Computed values

* nickel cluster (n = 4) on a bare TaN(100) substrate in the distorted cubic phase, most favorable adsorption geometry found, cluster unreacted with the surface: RPBE (remark: the same calculation in r2SCAN+rVV10 missed its lab check; a much lower form may have been missed; a soft, vacancy-free slab, unlike the real crystal; the flat form isn't level) per-atom dissociation energy of the supported cluster into isolated adatoms 0.52 eV, energy cost of splitting off one atom as an isolated adatom 0.79 eV, energy per atom relative to the bulk metal 0.88 eV, binding energy per atom relative to free atoms (positive = bound) 3.26 eV, fragmentation energy, N → 2 + 2 atoms, both fragments adsorbed 0.84 eV
* a 5-atom Mo cluster on bare tetragonal W2N(001), of the β-Mo2N type, lowest form found, unreacted with the surface: RPBE (remark: the same calculation in r2SCAN+rVV10 missed its lab check; rests on an intact structure that is metastable against reacting with the surface; the surface is metastable, as it has a lower form) per-atom dissociation energy of the supported cluster into isolated adatoms 0.70 eV, energy cost of splitting off one atom as an isolated adatom 0.80 eV, energy per atom relative to the bulk metal 1.13 eV, binding energy per atom relative to free atoms (positive = bound) 4.52 eV, fragmentation energy, N → 3 + 2 atoms, both fragments adsorbed 1.67 eV
* 6-atom In nucleus on a substrate-free MoS$_2$ monolayer with one S vacancy for every 16 top S sites, most favorable adsorption geometry found, cluster unreacted with the surface: HSE06+D3(BJ)//r2SCAN+rVV10 (remark: the same calculation in r2SCAN+rVV10 missed its lab check; each separated part has a vacancy of its own; a larger cell may hold a lower, longer shape; the program warned about an electronic state; the flat form isn't level) per-atom dissociation energy of the supported cluster into isolated adatoms -0.58 eV, fragmentation energy, N → 4 + 2 atoms, both fragments adsorbed -1.44 eV
* a 2-atom Ir cluster on α-cristobalite SiO2(101) with 4.9 NH2 per nm², lowest form found, unreacted with the surface: HSE06+D3(BJ)//r2SCAN+rVV10 (remark: the same calculation in r2SCAN+rVV10 missed its lab check; may include a change of the surface itself; rests on an intact structure that is metastable against reacting with the surface; the surface is metastable, as it has a lower form) per-atom dissociation energy of the supported cluster into isolated adatoms 0.17 eV, energy cost of splitting off one atom as an isolated adatom 0.34 eV, binding energy per atom relative to free atoms (positive = bound) 3.05 eV
* adsorbed Pt cluster of size n = 2 on Cu(111), most favorable adsorption geometry found, cluster unreacted with the surface: GGA-PBEsol (remark: the same calculation in r2SCAN+rVV10 missed its lab check) per-atom dissociation energy of the supported cluster into isolated adatoms 0.28 eV, energy cost of splitting off one atom as an isolated adatom 0.55 eV, energy per atom relative to the bulk metal 1.22 eV
* 5-atom Mo nucleus on Mo(110) (homoepitaxy), most favorable adsorption geometry found, cluster unreacted with the surface: r2SCAN+rVV10 (remark: this method missed its lab check) per-atom dissociation energy of the supported cluster into isolated adatoms 0.40 eV, energy cost of splitting off one atom as an isolated adatom 0.35 eV, energy per atom relative to the bulk metal 0.74 eV, binding energy per atom relative to free atoms (positive = bound) 5.25 eV, fragmentation energy, N → 3 + 2 atoms, both fragments adsorbed 0.79 eV
* 5-atom titanium nucleus on the clean TiC(100) surface, most favorable adsorption geometry found, cluster unreacted with the surface: GGA-PBEsol (remark: the same calculation in r2SCAN+rVV10 missed its lab check; rests on an intact structure that is metastable against reacting with the surface) per-atom dissociation energy of the supported cluster into isolated adatoms 0.58 eV, energy cost of splitting off one atom as an isolated adatom 0.70 eV, energy per atom relative to the bulk metal 0.70 eV, binding energy per atom relative to free atoms (positive = bound) 5.13 eV, fragmentation energy, N → 3 + 2 atoms, both fragments adsorbed 0.82 eV
* adsorbed In cluster of size n = 4 on Al(111), most favorable adsorption geometry found, cluster unreacted with the surface: RPBE (remark: the same calculation in r2SCAN+rVV10 missed its lab check; a larger cell may hold a lower, longer shape) per-atom dissociation energy of the supported cluster into isolated adatoms 0.11 eV, energy cost of splitting off one atom as an isolated adatom 0.19 eV, binding energy per atom relative to free atoms (positive = bound) 2.03 eV, fragmentation energy, N → 2 + 2 atoms, both fragments adsorbed 0.26 eV
* a 4-atom Pt cluster on TiN(111), with a full layer of O in the places of the next N, lowest form found, unreacted with the surface: GGA-PBEsol (remark: the same calculation in r2SCAN+rVV10 missed its lab check; a larger cell may hold a lower, longer shape; rests on an intact structure that is metastable against reacting with the surface; an idealized termination) per-atom dissociation energy of the supported cluster into isolated adatoms 1.85 eV, energy cost of splitting off one atom as an isolated adatom 2.53 eV, energy per atom relative to the bulk metal 2.53 eV, fragmentation energy, N → 2 + 2 atoms, both fragments adsorbed 3.98 eV
* a 6-atom Pt cluster on bare MgO(100), lowest form found, unreacted with the surface: rev-vdW-DF2 (remark: the same calculation in r2SCAN+rVV10 missed its lab check) per-atom dissociation energy of the supported cluster into isolated adatoms 1.45 eV, energy cost of splitting off one atom as an isolated adatom 1.94 eV, energy per atom relative to the bulk metal 1.80 eV, fragmentation energy, N → 4 + 2 atoms, both fragments adsorbed 3.28 eV, fragmentation energy, N → 3 + 3 atoms, both fragments adsorbed 3.06 eV
* a 5-atom Pt cluster on hydroxylated α-Al2O3(0001), with 15.3 bridging OH per nm², lowest form found, unreacted with the surface: rev-vdW-DF2 (remark: the same calculation in r2SCAN+rVV10 missed its lab check) per-atom dissociation energy of the supported cluster into isolated adatoms 1.67 eV, energy cost of splitting off one atom as an isolated adatom 2.57 eV, energy per atom relative to the bulk metal 2.20 eV, fragmentation energy, N → 3 + 2 atoms, both fragments adsorbed 3.00 eV
* a 4-atom Co cluster on monolayer 1T-PtSe2, lowest form found, unreacted with the surface: HSE06+D3(BJ)//r2SCAN+rVV10 (remark: the same calculation in r2SCAN+rVV10 missed its lab check; rests on an intact structure that is metastable against reacting with the surface; the program warned about an electronic state; the flat form isn't level) per-atom dissociation energy of the supported cluster into isolated adatoms 0.40 eV
* Ru_n cluster (n = 2) on Si(100)-(2×1) precovered with one OH + H pair per dimer, all OH on a single side of the dimer row, putative global minimum, including any reaction with the surface: HSE06+D3(BJ)//r2SCAN+rVV10 (remark: the same calculation in r2SCAN+rVV10 missed its lab check; an atom lies within the surface; it reacts with the surface, and a lower structure may well be missing; the program warned about an electronic state) per-atom dissociation energy of the supported cluster into isolated adatoms 0.21 eV, binding energy per atom relative to free atoms (positive = bound) 4.64 eV
* a 3-atom Co cluster on bare β-Si3N4(0001), lowest form found, unreacted with the surface: GGA-PBEsol (remark: the same calculation in r2SCAN+rVV10 missed its lab check; a much lower form may have been missed; a cluster changed between flat and heaped in this method; the surface is metastable, as it has a lower form) per-atom dissociation energy of the supported cluster into isolated adatoms 0.10 eV, energy cost of splitting off one atom as an isolated adatom 0.33 eV, energy per atom relative to the bulk metal 0.60 eV, binding energy per atom relative to free atoms (positive = bound) 5.22 eV
* a 5-atom In cluster on bare ZrN(100), lowest form found, unreacted with the surface: GGA-PBEsol (remark: the same calculation in r2SCAN+rVV10 missed its lab check) per-atom dissociation energy of the supported cluster into isolated adatoms 0.42 eV, energy cost of splitting off one atom as an isolated adatom 0.23 eV, binding energy per atom relative to free atoms (positive = bound) 2.78 eV, fragmentation energy, N → 3 + 2 atoms, both fragments adsorbed 0.40 eV
* a 2-atom In cluster on graphene, lowest form found, unreacted with the surface: r2SCAN+rVV10 (remark: this method missed its lab check) per-atom dissociation energy of the supported cluster into isolated adatoms 0.21 eV, energy cost of splitting off one atom as an isolated adatom 0.42 eV, binding energy per atom relative to free atoms (positive = bound) 1.07 eV
* adsorbed Sn cluster of size n = 4 on Ru(0001), most favorable adsorption geometry found, cluster unreacted with the surface: r2SCAN+rVV10 (remark: this method missed its lab check; the program warned about an electronic state) per-atom dissociation energy of the supported cluster into isolated adatoms 0.16 eV, energy cost of splitting off one atom as an isolated adatom 0.24 eV, binding energy per atom relative to free atoms (positive = bound) 4.87 eV, fragmentation energy, N → 2 + 2 atoms, both fragments adsorbed 0.35 eV
* a 2-atom W cluster on Rh(111), lowest form found, unreacted with the surface: GGA-PBEsol (remark: the same calculation in r2SCAN+rVV10 missed its lab check) per-atom dissociation energy of the supported cluster into isolated adatoms -0.11 eV, energy cost of splitting off one atom as an isolated adatom -0.23 eV, energy per atom relative to the bulk metal 1.99 eV, binding energy per atom relative to free atoms (positive = bound) 7.15 eV
* 3-atom Ta nanocluster on ML h-BN, most favorable adsorption geometry found, cluster unreacted with the surface: rev-vdW-DF2 (remark: the same calculation in r2SCAN+rVV10 missed its lab check) per-atom dissociation energy of the supported cluster into isolated adatoms 3.87 eV, energy cost of splitting off one atom as an isolated adatom 6.80 eV, energy per atom relative to the bulk metal 3.69 eV, binding energy per atom relative to free atoms (positive = bound) 4.56 eV
* adsorbed Pd cluster of size n = 2 on Co(0001), most favorable adsorption geometry found, cluster unreacted with the surface: RPBE (remark: the same calculation in r2SCAN+rVV10 missed its lab check) per-atom dissociation energy of the supported cluster into isolated adatoms 0.10 eV, energy cost of splitting off one atom as an isolated adatom 0.20 eV, binding energy per atom relative to free atoms (positive = bound) 2.94 eV
* Mo_5 cluster on 1L-WSe$_2$, most favorable adsorption geometry found, cluster unreacted with the surface: r2SCAN+rVV10 (remark: this method missed its lab check) per-atom dissociation energy of the supported cluster into isolated adatoms 2.17 eV, energy per atom relative to the bulk metal 3.09 eV, binding energy per atom relative to free atoms (positive = bound) 2.90 eV
* a 5-atom Ir cluster on Ti(0001), lowest form found, unreacted with the surface: GGA-PBEsol (remark: the same calculation in r2SCAN+rVV10 missed its lab check; includes a change of the slab's own moment; a larger cell may hold a lower, longer shape; the program warned about an electronic state; the slab's magnetism may be an artefact) per-atom dissociation energy of the supported cluster into isolated adatoms -0.07 eV, energy cost of splitting off one atom as an isolated adatom -0.07 eV
* a 5-atom W cluster on bare α-MoO3(010), lowest form found, unreacted with the surface: r2SCAN+rVV10 (remark: this method missed its lab check; an atom lies within the surface; may include a change of the surface itself; a much lower form may have been missed; rests on an intact structure that is metastable against reacting with the surface) per-atom dissociation energy of the supported cluster into isolated adatoms -0.37 eV
* Ti4 cluster adsorbed on the bare WC(0001) surface with W termination, most favorable adsorption geometry found, cluster unreacted with the surface: GGA-PBEsol (remark: the same calculation in r2SCAN+rVV10 missed its lab check) per-atom dissociation energy of the supported cluster into isolated adatoms 0.48 eV, energy cost of splitting off one atom as an isolated adatom 0.69 eV, energy per atom relative to the bulk metal 0.18 eV, binding energy per atom relative to free atoms (positive = bound) 5.65 eV, fragmentation energy, N → 2 + 2 atoms, both fragments adsorbed 1.49 eV